Calculated properties

Formula, Symmetry, Case, Functional, IP [eV]
SrZn2As2, P-3m1, (10-11) slab, r²SCAN, 3.78